Calculated properties

Q: What does rev-vdW-DF2 give for the reaction Rh(EtCp)(chd)* → Rh(EtCp)* + chd* on Rh(211) precovered with 1.1 (EtCp) per nm² (1.78 nm² cell, chd: 1,3-cyclohexadiene) (remark: this method missed its lab check on clean surfaces' barriers; an adsorbate's ring lies on the surface, and has nearly left its metal; DFT didn't follow the whole path)?
A: The forward barrier E$_{a}$,fwd, referenced to the adsorbed reactant is 0.26 eV.